Calculated properties

h-boron nitride, B on the N site, at the measured lattice, charge +1, spin 1/2, about C1 symmetry, nucleus: B with 2 N at 1.41 to 1.44 Å and 1 B at 1.71 Å, 1.71 Å from the atom with the most spin; HSE06 (remark: the state is in doubt; in a test radical the isotropic part was over 25% off the all-electron value); isotropic ¹¹B hyperfine coupling a: 78.2 MHz; axial ¹¹B hyperfine coupling b (A∥ = a + 2b): 13.1 MHz